We ran PBEsol on a (0 1 0) slab of monoclinic CdHg2Se3 (#9) (6.5 Å slab) and found that its calculated bandgap is 0.9 eV.
When germanium on the indium site (next to 4 Sb) in orthorhombic In5P2AsSb2 (#22) (site fraction 1/15) is calculated with r2SCAN, the substitution energy is 1.2 eV.
When cubic Cs2KMoF6 (#225) is calculated with HSE06, the calculated largest energy gap near the Fermi level is 4.138 eV, the calculated energy separation between the highest filled and lowest empty states is 4.138 eV and the largest on-site spin moment is 1.993 μ_B.
When ZrRhPdAl (I-4m2) is calculated with r2SCAN, the electronic density of states near the Fermi level (within about 0.2 eV) is 0.341 states/eV per atom and the average band velocity magnitude at EF is 2.882 10⁵ m/s.